zinc blende GaAs, applied [110]–[001] shear of +2.25% by bond-order (force field) → strain energy 1.719 meV/atom, τ_shear 1.077 GPa
Al3NP2 [P3m1], -1.6% biaxial strain in the (11-20) plane by PBEsol → strain energy 5.813 meV/atom, average of the two in-plane principal stresses (tension taken as positive) -3.463 GPa
TiSb2 [I4/mcm, #140], +1.5% isotropic strain within the (001) plane by PBEsol → strain energy 5.716 meV/atom, average of the two in-plane principal stresses (tension taken as positive) 2.767 GPa
Ti [P6/mmm, #191], -1% isotropic strain within the (0001) plane by MEAM (force field) → strain energy 2.716 meV/atom, average of the two in-plane principal stresses (tension taken as positive) -2.489 GPa